Calculated properties

Within hybrid DFT (HSE06), MnCoNiZn (F-43m) (remark: doubtful) is found to have a lowest optical-branch frequency at the BZ center (negative for an imaginary mode) of 186.1 cm^-1.
Within PBEsol+DMFT, Ir2PtNi (I-4m2, tetragonal) is found to have a long-time d-shell moment in the paramagnet (maximum over sites) of 0.206 μ_B, a largest unscreened (instantaneous) d-shell local moment of 1.057 μ_B and an effective mass enhancement of 1.282.